- C40 NbSi2(0001) / 7 atomic planes of Ta-terminated rock-salt TaN(111) / C40 NbSi2(0001) junction, listed from the bottom up, matched at 3:7:3 surface cells, strained by up to 0.6%, each crystal's close-packed rows turned from the last one's by 17° then 17°: r²SCAN (remark: an idealized interface) net Q_Bader/A of the bottom NbSi2 -2.9 e/nm², Bader charge per area on the TaN (positive = electron deficit) 5.7 e/nm², net Bader charge per area of the upper NbSi2 -2.8 e/nm²
- the second transition state in the aqueous cleavage of the B-N bond of B(OH)2-NHBH2 (a cluster model of boron nitride) by acid hydrolysis with H3O⁺, 3 further explicit waters, etchant at 1 mol/L, associative path; at this point: H transfer: ωB97M-V/SMD//B3LYP-D4 Wiberg bond index (WBI) for the B-N bond to the departing group 0.69, IAO-derived charge of the boron center 0.89 e, IAO partial charge of the leaving nitrogen atom -0.81 e
- bond scission of adsorbed CH3C(O)NCH2 that gives CH3C(O)NCH* and H* on nickel (111): rev-vdW-DF2 (remark: this method missed its lab check) activation energy from the adsorbed reactant 0.68 eV, apparent activation energy relative to the gas-phase reactant -1.50 eV
- Pt5 cluster adsorbed on clean alpha-Al2O3(0001), lowest form found, unreacted with the surface: rev-vdW-DF2 (remark: the same calculation in r2SCAN+rVV10 missed its lab check) binding energy per atom relative to isolated adatoms (positive = bound) 1.68 eV, detachment energy of one atom to an isolated adatom 1.89 eV, ΔE per atom relative to bulk metal 1.79 eV, splitting energy into 3-atom + 2-atom adsorbed clusters 2.59 eV
- AlF* → Al* + F* on Mo(110): harmonic transition-state theory on RPBE//rev-vdW-DF2 log10 of the forward rate constant in s⁻¹ at 200 °C -2.4, log10 of the forward rate constant in s⁻¹ at 300 °C 0.2, log10 of the forward rate constant in s⁻¹ at 400 °C 2.0, log10 of the reverse rate constant in s⁻¹ at 300 °C, per site at unit coverages 9.1, common logarithm of the reaction probability per molecule striking the surface from the gas at 300 °C 0.0
- CoCp(CO)2 adsorbed on Ir(111), with a quarter layer of O in fcc hollows (2×2), coverage 0.98 per nm², intact: rev-vdW-DF2 (remark: partly dissociated, with a bond stretched by over 18%; at best metastable, as a reacted form is lower in r2SCAN+rVV10; a bond of the surface opens) closest bonding distance of adsorbate C to surface Ir 1.97 Å
- aqueous acid attack by H3O⁺ on cluster-modeled GeO2 (Ge(OH)F2-OGe(OH)3) with hydrolytic Ge-O bond rupture, 3 further explicit waters, etchant at 1 mol/L, associative path: ωB97M-V/SMD//B3LYP-D4 (remark: this method missed its lab check; probably too high, as the hydronium must stay beside the bond) free energy of the pre-reaction complex with respect to the isolated reactants at 25 °C 31.4 kJ mol⁻¹, Gibbs free energy of the first transition state (Ge-O bond formation) relative to the separated reactants at 25 °C 45.1 kJ mol⁻¹, relative free energy ΔG of the adduct IM1 at 25 °C (separated reactants taken as zero) 22.6 kJ mol⁻¹, relative free energy of TS2 at 25 °C (Ge-O bond formation, separated reactants taken as zero) 52.4 kJ mol⁻¹, free energy of intermediate 2 (an adduct) with respect to the isolated reactants at 25 °C 14.4 kJ mol⁻¹, Int3 adduct free energy vs. free reactants (25 °C) 18.0 kJ mol⁻¹
- alpha-quartz silicon(IV) oxide, point defect Pt_{Si}: G₀W₀@r²SCAN + r²SCAN relaxation energies (remark: spin-orbit coupling matters here, and is left out; less sure for a partly filled d or f shell; an unsure finite-size correction; the host's gap may be too narrow; not converged with the cell's size; not checked against measurements) trap level Et − Ev (2−/4−) 8.44 eV